First-principles data

r2SCAN run on Al9 Si1 (P4/m, #83) finished: magnetic moment = 0.0 μB per atom
LDA run on wurtzite ZnSe finished: largest longitudinal piezoelectric stress coefficient = 0.06 C/m², largest longitudinal piezoelectric strain coefficient = 0.8 pC/N, largest longitudinal piezoelectric voltage coefficient = 9.1 mV m/N, largest piezoelectric shear coefficient = 1.7 pC/N, hydrostatic piezoelectric coefficient = 0.6 pC/N, largest coupling of a longitudinal thickness vibration = 0.0 %
r2SCAN+rVV10 run on As1 Re1 Se1 (Pmn21, #31) finished: volume = 18 Å³ per atom
Boltzmann equation in PET-MAD, on a structure that the potential relaxed and DFT didn't run on Br4 Cd1 La2 S2 (C2, #5), temperature: 300 finished: mean lattice thermal conductivity at 300 K by the Boltzmann equation in a learned potential = 1.03 W/(m K), lattice thermal conductivity in its best direction at 300 K by the Boltzmann equation in a learned potential = 1.45 W/(m K), lattice thermal conductivity in its worst direction at 300 K by the Boltzmann equation in a learned potential = 0.53 W/(m K), ratio of the best direction's lattice thermal conductivity to the worst's at 300 K by the Boltzmann equation in a learned potential = 2.72, mean lattice thermal conductivity with one isotope of each element at 300 K by the Boltzmann equation in a learned potential = 1.04 W/(m K), mean width of the phonons, as a share of their frequency, at 300 K by the Boltzmann equation in a learned potential = 2.8 %